Computed values

Compound & Space group & System & Functional & Remark & Result \\
\hline
electron-induced loss of a singly charged hydrogen cation from gas-phase SbHCl$_{2}$ leaving neutral SbCl$_{2}$ and 2 free electrons & - & - & PBE0-D3(BJ)//ωB97X-D3(BJ) & not checked against measurements & thermochemical threshold E$_{th}$(0 K) 16.13 eV \\
an isolated pair of neutral Si and Cr atoms & - & lowest electronic state found, relative to the separate atoms & scalar-relativistic MP2 & not checked against measurements & two-body interaction energy at 1.8 Å separation 1.051 eV; two-body interaction energy at 2 Å separation -0.266 eV \\
bare (111) face of Pt & - & one impact of a neutral 6.8 eV Xe atom, incident at 45° from the normal, on a line that passes 1.71 Å from Pt at the top and 0.47 Å from Pt at the top, slab at 0 K, at the moment of the greatest force on the projectile & PBEsol on r2SCAN geometries & not checked against measurements; one trajectory, not a mean & system potential energy measured from that of the unperturbed target and the free projectile 1.68 eV \\
CH$_{2}$OH* → CH$_{2}$* + OH* on Si-terminated Mo$_{3}$Si(110) & - & - & harmonic transition-state theory on r2SCAN+rVV10//rev-vdW-DF2 & the same calculation in rev-vdW-DF2 missed its lab check on barriers & log10 k$_{f}$(200 °C) in s⁻¹ 7.6; log10 k$_{f}$(300 °C) in s⁻¹ 8.6; log10 k$_{f}$(400 °C) in s⁻¹ 9.2; log10 of the reverse reaction rate per site in s⁻¹ at unit coverages and 300 °C 0.4 \\
gaseous PtS2 & - & name: platinum disulfide & ωB97M-V//ωB97X-D3(BJ) & spin-contaminated & singlet–triplet electronic energy gap (E$_{T}$ − E$_{S}$) 0.47 eV \\
CaF2-type NiSi$_{2}$ & - & diffusion of Si-site As via Si vacancies, path: the lowest for long-range travel & RPBE & not checked against measurements & E$_{mig}$ 1.28 eV; ΔV$_{m}$ (> 0 if the migration barrier rises under compression) 2.6 Å³; minimum ∂E$_{m}$/∂ε$_{biax}$ over orientations, (001) plane, tensile strain positive -32 meV/%; maximum ∂E$_{m}$/∂ε$_{biax}$ over orientations, (001) plane, tensile strain positive 23 meV/%; smallest signed change in migration barrier per unit tensile strain over all orientations, uniaxial stress along [100] -25 meV/%; max. dE_m/dε over orientations (uniaxial stress ∥ [100], tensile ε > 0) 7 meV/% \\
ruthenium silicide (Ru$_{2}$Si) & Pnma, orthorhombic & averaged over orientations, single crystal with fully diffuse surfaces & r2SCAN + a Boltzmann size-effect model & not checked against measurements; its bulk resistivity comes from a calculation that missed its lab check & 295 K resistivity of a square nanowire, 5 nm × 5 nm cross-section 70.3 uOhm cm; 295 K resistivity of a square nanowire, 10 nm × 10 nm cross-section 56.3 uOhm cm; 295 K resistivity of a square nanowire, 20 nm × 20 nm cross-section 49.5 uOhm cm; 295 K resistivity of a square nanowire, 50 nm × 50 nm cross-section 45.6 uOhm cm \\
bare Co(0001) slab & - & reaction Ru(EtCp)2 → C14H17Ru* + H* (by C-H scission; Ru(EtCp)2 = bis(ethylcyclopentadienyl)ruthenium) at a full inhibitor layer of butanethiol (bound by BuSH → C4H9S* + ½ H2; 6.1 per nm²), 1.47 nm² cell, gas at 10 Pa & transition-state theory on rev-vdW-DF2//r2SCAN+rVV10 & not checked against measurements; a surface atom is drawn up, over an unknown barrier; from a constrained structure, not a true saddle; the final products' energy is unknown; with estimated vibrations & common logarithm of the net per-site reaction rate in s⁻¹ at 150 °C, competition from other reactions ignored -57.1; common logarithm of the net per-site reaction rate in s⁻¹ at 250 °C, competition from other reactions ignored -46.4; common logarithm of the net per-site reaction rate in s⁻¹ at 350 °C, competition from other reactions ignored -39.2 \\
bare Ru(0001) slab & - & reaction AlMe3 → AlMe2* + Me* (AlMe3 = trimethylaluminium) at a full inhibitor layer of acetic acid (bound by AcOH → C2H3O2* + ½ H2; 7.6 per nm²), less one molecule per cell,, 1.57 nm² cell, gas at 10 Pa & transition-state theory on rev-vdW-DF2//r2SCAN+rVV10 & not checked against measurements; from a constrained structure, not a true saddle; the product can fall back, so it assumes a further step that takes 1 s; the top may be a constrained point on the way into the layer; with estimated vibrations & common logarithm of the net per-site reaction rate in s⁻¹ at 150 °C, competition from other reactions ignored 0.6; common logarithm of the net per-site reaction rate in s⁻¹ at 250 °C, competition from other reactions ignored -1.0; common logarithm of the net per-site reaction rate in s⁻¹ at 350 °C, competition from other reactions ignored -3.1 \\
gaseous Mo(NtBu)2H2 & - & name: bis(tert-butylimido)dihydridomolybdenum & ωB97M-V//ωB97X-D3(BJ) & not checked against measurements & IE_v 8.90 eV; adiabatic IE 8.23 eV; vertical electron affinity (VEA) 0.85 eV; electron affinity (adiabatic) 1.41 eV; anion VDE 1.95 eV \\
gaseous ZrH2F⁻ & - & triplet, anion of: fluorodihydridozirconium & r2SCAN-D4//ωB97X-D3(BJ) & the singlet is spin-contaminated, so the true gap may differ much; a ground state's spin is unsure & singlet–triplet electronic energy gap (E$_{S}$ − E$_{T}$) -0.01 eV \\
gas-phase reaction Ga(SiMe3)Cl2 → GaCl2 + SiMe3 & - & - & a collision-limit estimate on PBE0-D3(BJ) & not checked against measurements & upper bound on log10(k∞/s⁻¹) at 200 °C -14.3; upper bound on log10(k∞/s⁻¹) at 300 °C -8.6; upper bound on log10(k∞/s⁻¹) at 400 °C -4.6 \\